Simulation summary

At the r2SCAN level, orthorhombic AgBi$_3$O$_6$ [Cmc2$_1$] shows a nearest neighbours (Ag–O) of 2.11 Å and a nearest neighbours (Bi–O) of 2.21 Å.
According to r²SCAN+rVV10, triclinic TlInP$_2$S$_6$ [P$\bar{1}$] has an electron density of states mass of 1.4 m_e, an effective density of conduction states at 300 K of 4.4e+19 per cm³, a distance to the next conduction band of 0.13 eV, a hole mass of 1.2 m_e, a hole density of states mass of 1.4 m_e and an effective density of valence states at 300 K of 4.4e+19 per cm³.
According to GW (G₀W₀@HSE06), InGa3Sb4 [P-43m] has a calculated least direct gap of 0.61 eV, a quasiparticle weight at valence top of 0.77 and a quasiparticle weight at conduction bottom of 0.78. Measurements on Ga0.75In0.25Sb (alloy, F-43m) find a band gap of 0.5 eV (polycrystal, 300 K, electrical and optical).
At the r2SCAN level, CaCu2O4 [Pmna] shows a mean Bader basin volume (Ca) of 11.4 Å³, a mean Bader basin volume (Cu) of 10.8 Å³ and a mean Bader basin volume (O) of 13.0 Å³.
According to r2SCAN, tetragonal SrCu$_4$SbP$_2$ [P4/mmm] has an electrons per atom (filled shells, Cu 3d) of 9.7, a band centre from the Fermi level (filled shells, Cu 3d) of -3.26 eV, an electrons per atom (filled shells, Sb 5s) of 1.7, a band centre from the Fermi level (filled shells, Sb 5s) of -9.73 eV, an electrons per atom (filled shells, Sb 5p) of 3.9 and a band centre from the Fermi level (filled shells, Sb 5p) of -3.50 eV.
At the r²SCAN+U+rVV10 level, Fr3Mn2Cl7 [I4/mmm] shows an electrons per atom (filled shells, Mn 3d) of 5.2, a band centre from the valence band top (filled shells, Mn 3d) of -2.48 eV, an electrons per atom (filled shells, Cl 3p) of 5.7 and a band centre from the valence band top (filled shells, Cl 3p) of -1.59 eV.
According to r2SCAN, tetragonal Hf$_5$Fe$_4$In [P4/mmm] has a states at the Fermi level per eV per atom of its element (Hf 5d) of 0.47, a states at the Fermi level per eV per atom of its element (Fe 3d) of 0.37, a states at the Fermi level per eV per atom of its element (In 5s) of 0.014 and a states at the Fermi level per eV per atom of its element (In 5p) of 0.20.
At the r2SCAN level, orthorhombic Y$_3$TaN$_4$ [Cmmm] shows a bulk modulus of 209 GPa.
According to r2SCAN, triclinic La$_2$Bi$_7$O$_{14}$ [P1] has an electrons per atom (filled shells, Bi 6p) of 1.4, a band centre from the valence band top (filled shells, Bi 6p) of -3.51 eV, an electrons per atom (filled shells, O 2p) of 4.9 and a band centre from the valence band top (filled shells, O 2p) of -2.46 eV.
According to r²SCAN+rVV10, rhombohedral CsNa$_2$YCl$_6$ [R3] has an energy of formation of -2.41 eV/atom.
According to r²SCAN+U, ZnFeO(PO4) [Cc] has a largest spin moment within a sphere of 3.92 μB and a best other order less best altermagnet of -1.7 meV per magnetic atom.
At the r²SCAN+rVV10 level, triclinic GeTeSe [P1] shows an electrons per atom (filled shells, Ge 4s) of 1.4, a band centre from the valence band top (filled shells, Ge 4s) of -9.80 eV, an electrons per atom (filled shells, Ge 4p) of 2.4, an electrons per atom (filled shells, Te 5s) of 1.8, a band centre from the valence band top (filled shells, Te 5s) of -11.11 eV and an electrons per atom (filled shells, Te 5p) of 4.1.